Simulation summary

crystal, symmetry, system, functional, result, expt.
KNbSe3, R3m, -, PBEsol, softest optical mode frequency at q = 0 (negative if unstable) 22.21 1/cm, -
Ag2InGaTe4, Fmm2, +3.6% uniaxial strain along [010], LDA, d_max from In to its first coordination shell 2.838 angstrom; strain averaged over the two transverse directions -1.306 %, -
2H-gallium monophosphide, -, -, LDA, Debye temperature (elastic) 443.1 K, "GaP (zincblende, F-43m): Debye temperature = 450 K"
Hf2TiVO8, P2/m, -, PBE, average volume per atom 11.5 Å3/atom, -